Calculated properties

With HSE06-D3(BJ)//r²SCAN+rVV10, we obtain for the reaction O-Hf(C5H5)(NMe2)2* + NH3 → O-Hf(C5H5)(NH2)(NMe2)* + HNMe2 (co-reactant's ligand exchange; following O-H* + HfCp(NMe2)3 → O-Hf(C5H5)(NMe2)2* + HNMe2; the grafted Hf is bonded to one O of the surface) on OH-terminated α-cristobalite SiO2(101), 4.9 single SiOH/nm² (1.63 nm² cell) (remark: r2SCAN+rVV10 missed its lab check on barriers; a higher saddle may lie on the way; a lower path may exist; other bonds change too) a reverse reaction barrier relative to the adsorbed product state of 0.80 eV. With rev-vdW-DF2//r²SCAN+rVV10, we obtain for the reaction SiH3Cl(g) → SiH2Cl* + H* (dissociative adsorption) at two neighbouring rebonded atoms at a step's foot (bare Si and bare Si) on clean Si(001)-2×1 with rebonded SB steps (4.73 nm² cell) (remark: r2SCAN+rVV10 missed its lab check on barriers; a structure isn't fully relaxed; its electronic state is in doubt; the steps were kept buckled, though a level form with spins is lower in some methods) a reverse activation energy of 1.89 eV.